| compound | system | method | remark | log10 of the uptake rate on oxidised Mo over that on SiO2 (150 °C) | log10 of the uptake rate on oxidised Mo over that on SiO2 (250 °C) | log10 of the uptake rate on oxidised Mo over that on SiO2 (350 °C) |
|---|---|---|---|---|---|---|
| amorphous MoO₃ slab model of molybdenum native oxide with 4.1 OH/nm² compared to an amorphous SiO₂ slab with 4.1 OH/nm² | initial uptake of HfCl4 after the inhibitor 3-hexyne (100 Pa; a full layer wherever it stays), gas-phase precursor at a pressure of 10 Pa | transition-state theory on HSE06-D3(BJ)//r2SCAN+rVV10 (no better than guessing on published processes) | r2SCAN+rVV10 missed its lab check on sticking probabilities; first steps on ideal surfaces, not a film's selectivity; one patch of a glass that a learned potential made; the slab has a lower form; this approach missed its lab check on selectivity; uptake on oxidised Mo is rough | -0.2 | -0.4 | -0.7 |